At the r2SCAN+rVV10 level, an isolated Sn adatom on O-terminated TiN(111) (a full O monolayer in place of the next N layer) (remark: an idealized termination) shows a shortest distance to an O atom at the transition state of the lowest-barrier hop of 2.09 Å, an adatom z coordinate at the saddle point of the easiest hop, with the clean surface's topmost atom at z = 0 of 1.68 Å, a Bader charge at the transition state of the lowest-barrier hop of 1.40 e and a magnitude of the Hirshfeld atomic spin population N↑ − N↓ of the adatom at the easiest hop's saddle point of 0.00 Bohr magnetons.
At the r2SCAN meta-GGA level, a free-standing 0.62 nm thick (110) film of CoSi (P213) (12 atomic layers, both faces Si-terminated and cut 0.58 Å above the next Co/Si layer, with 3.7 H atoms/nm² adsorbed in an ordered layer on the top face) (remark: magnetic here, unlike the bulk, perhaps spuriously; functionals differ widely on its moments) shows a largest local magnetic moment on any atom of 1.05 Bohr magnetons, a minimum local magnetic moment (negative if antiparallel to the largest) of -0.03 Bohr magnetons and a Σμ_i over all atoms in the 17-atom cell of 3.40 Bohr magnetons.
According to RPBE//rev-vdW-DF2, the elementary step SiH2I2* → SiH2I* + I* on the Ni/Si-terminated NiSi(111) surface precovered by 1.9 Me-amd nm⁻² (1.54 nm² cell, Me-amd: N,N'-dimethylacetamidinate) (remark: the saddle has no imaginary mode on a rigid slab; the layer rearranges into a higher form than its reference, and a lower one may exist; the search may have missed a lower arrangement of the layer; the barrier may be too low, as DFT didn't follow the whole path) has a transition-state energy relative to the gas-phase reactant of 0.43 eV.
According to B3LYP-D4/C-PCM with 12 explicit outer waters, aqueous [Zn(C4H13N3)(H2O)3]²⁺ (octahedral, singlet, ligand bound by 3 amine N; ligand, in any protonation state: diethylenetriamine) has a mean length of the Zn–N bonds to the ligand's amine donors of 2.147 Å, a mean Zn–O(H2O) bond length of 2.210 Å, a number of hydrogen bonds donated to outer-sphere water molecules of 8 and a number of H-bonds accepted from outer-shell waters of 2.